DFT results

| Formula | Case | Theory | Nearest-neighbor distance from the molecule's Cl to surface W [angstrom] | Precursor Mo height relative to the top of the undisturbed layer (highest heavy atom) [angstrom] | net Bader charge of the adsorbed molecule [e] |
|---|---|---|---|---|---|
| clean W(110) | MoCl5 adsorbed on a full inhibitor layer of pentanenitrile (bound by BuCN → C5H8N* + ½ H2; 2.7 per nm²), A = 1.48 nm² per cell | r2SCAN+rVV10 | 2.79 | 1.8 | -0.98 |